First-principles data

At the transition-state theory on r2SCAN+rVV10 level, one H2O molecule in amorphous HfSiO4 network (at the bottleneck of one simulation cell, centered 1.93 Å from the nearest atom of the unperturbed glass, shortest guest–host contact H···O 1.71 Å) (remark: not checked against measurements; a learned potential made the glass; for the intact gas, which may also react with the glass; the gas only turns or shifts at the saddle; the barrier is only a lower bound for its path; uncertain by an order of magnitude or more; a real film may be far more permeable) shows a log₁₀ gas permeability in mol·m/(m²·s·Pa), that cell, dilute limit, 200 °C of -23.9, a log₁₀ gas permeability in mol·m/(m²·s·Pa), that cell, dilute limit, 400 °C of -21.6 and a log₁₀ gas permeability in mol·m/(m²·s·Pa), that cell, dilute limit, 900 °C of -19.1.